DFT results

1. cubic NbFe$_4$Pt [No. 216]: r²SCAN plasma frequency 2.88 eV, Fermi-surface rms average of v$_F$ 3.78 ×10⁵ m/s, figure of merit ρ$_{0λ}$ 24.0 ×10⁻¹⁶ Ω m², current spin polarisation P 46 %
2. C5H4AgN2O6Re [P21/c]: r2SCAN+rVV10 in-plane electron effective mass 5.5 m0, m*$_{DOS}$ (electrons) 4.7 m0, electron effective density of states (Nc) at 300 K 2.5e+20 cm^-3, CB1–CB2 separation 0.00 eV, effective mass of a hole (m*$_h$) 3.2 m0, hole mass m$_h$ along the layers 2.1 m0